{"formula": "GB in Ru with boundary plane (10-14)", "xc": "LDA (CP2K, unrelaxed, basis: double-ζ polarised)", "specific resistance [fΩ m²]": 0.5927}